Computed values

Li3Cu(CO3)(PO4) (space group P2_1/m) | r2SCAN+U | density ρ 3.10 g/cm3 | decomposition energy (negative if stable) 39 meV per atom